ZnCd2Se3 (100) (I-4m2, no. 119), 8.5 Å film by HSE06@PBE => conduction band minimum below the vacuum level 4.08 eV